When COOH adsorbed on Ru(0001) precovered with 2,4-dimethylpentadienyl at 1.3 per nm² (1.59 nm² cell, dmpd: 2,4-dimethylpentadienyl) is calculated with optB88-vdW//rev-vdW-DF2 (remark: the same calculation in rev-vdW-DF2 missed its lab check on clean surfaces), the ΔE_f (vs. H₂O(g), CH₄(g), H₂(g)) is 0.91 eV.